Calculated properties

crystal; system; functional; shortest C-Ru distance [Å]; Bader charge of the C solute [e]; Voronoi volume of the C solute [Å³]
C atom occupying a grain-boundary interstice in hcp Ru, asymmetric 64° boundary, (8 -9 1 12)/(3 2 -5 -18); 106 sites prescreened with a machine-learned potential, this one at rank 21 from the most stable, 0.8 solute atoms per square nanometre; DFT (r2SCAN); 1.97; -0.83; 9.1